First-principles data

compound, space group, case, method, result
LaSeS, #14, -, evGW0 from r2SCAN, evGW0 direct band gap 2.02 eV
(113) Y2CoGe4 surface, #38, no spin, DFT-r2SCAN, specific surface energy 1.11 J m-2
Ba4As2Se, I-42d, (001) surface, DFT-r2SCAN, specific surface energy 0.59 J m-2
(001) NaSr2Ga7 surface, #21, -, DFT-r2SCAN, specific surface energy 0.63 J m-2
Hf15TcO32, #8, -, DFT-r2SCAN, elastic shear modulus 101 GPa; Young's modulus 267 GPa
NaBa2InO4, P4/mmm, -, DFT-HSE06, theoretical min. direct gap 2.09 eV
La2Zn5Sn, #38, -, r2SCAN+rVV10, elastic shear modulus 42 GPa; Young's modulus 105 GPa
Ni4SiP, #62, -, DFT-r2SCAN, mass per unit volume 7.44 g/cm3; ΔE vs. competing phases 27 meV per atom; cohesive energy E_c 4.93 eV atom⁻¹; density of states at the Fermi level 0.34 per eV per atom